Calculated properties

Compound & Space group & Case & Theory & Remark & Result \\
\hline
Ta$_5$Pt & #65 & - & DFT-PBEsol & - & bulk modulus 229 GPa \\
HfSe & #187 & - & BEEF-vdW & - & density of states within about 0.2 eV of the Fermi level 0.091 states/eV per atom \\
Ca2Ga2Al2Se3S5 & P1 & - & DFT-PBEsol & doubtful: this method may have relaxed the cell to another structure than the given one & energy of mixing from CaGaAlS4 and CaGaAlSe4 in the Cmcm structure -1.500 meV/atom \\
ordered In$_{0.75}$Ga$_{0.25}$Bi & #121 & - & DFT-HSE06 & - & density of states within about 0.2 eV of the Fermi level 0.026 states/eV per atom \\
ScC$_3$O$_6$H$_3$ & #160 & in the unit cell of YC$_3$O$_6$H$_3$ & DFT-r2SCAN & - & theoretical band gap 3.69 eV \\
MgInBr2Cl & P4/mmm & +3% uniaxial strain along [110], other dimensions held & DFT (LDA) & - & energy relative to the unstrained cell 3.624 meV/atom; uniaxial stress, positive in tension 1.577 GPa \\
CoNi$_7$ & #225 & - & DFT-r2SCAN & - & lowest optical phonon at the zone centre (negative if imaginary) 148.3 cm⁻¹ \\
In2Ga2S3Se & Cm & +2% biaxial strain in the (100) plane & SevenNet-0+D3(BJ) (machine-learned potential) & - & volume 25.5 Å³ per atom \\